[GGA-PBE] Pb3CdSSe3 (R3m), +2% biaxial strain in the (0001) plane, other dimensions held: calculated band gap Eg = 0.47 eV
[vdW-DF-C09] trigonal SnBi4Te7 (#164), +3.6% biaxial (0001) strain at constant perpendicular cell length (remark: doubtful: the gap is so narrow that the bands may be inverted): hole effective mass mh* harmonically averaged over directions = 0.125 m_e